DFT results

We ran vdW-DF3-opt2 on AsGa2InNSb [Cm] (remark: doubtful: it includes the strain energy of another functional's geometry) and found that its formation energy referenced to the Imm2 phases of Ga2InNSb2 and Ga2InNAs2 is 14.29 meV per atom.